r2SCAN+rVV10 with HSE06 band edges predicts that the antifluorite-structured Na2O(111)/CuZn(110) interface has an n-type barrier height of 2.55 eV.

r2SCAN+rVV10 with HSE06 band edges predicts that orthorhombic CuSe2(010)/cubic BaSnO3(110) (remark: this method failed a lab check: a barrier's change between two metals on one substrate) has an n-type barrier height of -0.14 eV and a p-type barrier height of 2.72 eV.

r2SCAN with HSE06 band edges predicts that ScNi2 on 4H-SiC(0001) (remark: this method failed its lab check) has an n-type barrier height of 1.57 eV and a p-type barrier height of 1.56 eV.

r2SCAN+rVV10 with HSE06 band edges predicts that the monoclinic tungsten trioxide-structured WO3(010)/Tl(0001) interface has an n-type barrier height of 0.13 eV.

r2SCAN with HSE06 band edges gives a VB contact on O-terminated diamond(110) (remark: this method failed its lab check) an n-type barrier height of 2.88 eV and a p-type barrier height of 2.42 eV.

DFT-r2SCAN gives interfacial indium impurity on silicon lattice sites, TiSi(010) on Si(110) (incorporated dose: 1.59x10^14 at/cm2) (remark: an idealized interface; this method failed its lab check) an electron Schottky barrier height of 0.33 eV and a hole Schottky barrier height of 0.45 eV.

r2SCAN+rVV10 with HSE06 band edges predicts that hexagonal La(0001)/hexagonal WSe2(0001) (remark: this method failed a lab check: a barrier's change between two metals on one substrate) has an n-type barrier height of 0.44 eV and a p-type barrier height of 0.97 eV.

r2SCAN with HSE06 band edges predicts that a WGe2 contact on c-BN(110) (remark: this method failed its lab check) has an n-type barrier height of 3.16 eV and a p-type barrier height of 2.62 eV.